Computed values

crystal	case	method	remark	result
surface reaction CH3OH_ads → CH3O_ads + H_ads on Ru(0001) with 2.9 × 10¹⁴ cm⁻² of preadsorbed CH2CHCH2	in-plane cell area 1.02 nm²	r2SCAN+rVV10//rev-vdW-DF2	not checked against measurements	reaction energy with each species adsorbed separately -0.95 eV
otherwise adsorbate-free Ge(001)-(2×1)	reaction SiH2Cl* → SiHCl* + H* (decomposition of an adsorbed fragment; the group's H moves to a surface Ge atom that is three or more bonds from its site, and its Si atom bonds to a surface Ge atom that is two bonds from its site) at the two atoms of one dimer (Ge-SiH2Cl and Ge-Cl), A = 2.56 nm² per surface cell	RPBE//r2SCAN+rVV10	not checked against measurements; a state with two lone dangling bonds may have a lower, spin-polarized form; other bonds change too; the reference surface relaxed to a lower form	energy of reaction 0.64 eV
otherwise H-covered Al0.5Ga0.5N(0001)	reaction NH2* + H* → NH3(g) (recombinative desorption) at two neighbouring top atoms (Ga-NH2 and Ga-H), θ(H) = 3/4 of atop sites, 1.02 nm² surface cell	RPBE//r2SCAN+rVV10	not checked against measurements; one random arrangement of the alloy; the initial surface has a lower form; the surface rearranged as it relaxed	ΔE_rxn (to separated products) 2.17 eV; ΔE_r to the adsorbed state, before desorption 0.88 eV
clean TiO2-terminated (001) surface of tetragonal SrTiO3	etch step CCl4(g) → CCl3 (on 2 Ti) + Cl (on 1 Ti), where the CCl3 is held only through its Cl, with no bond from its C to the surface (CCl4 breaking its C-Cl bond), surface area of 1.21 nm² per cell	HSE06-D3(BJ)//r2SCAN+rVV10	not checked against measurements; its electronic state is in doubt	reaction energy referenced to the separated reactants 0.83 eV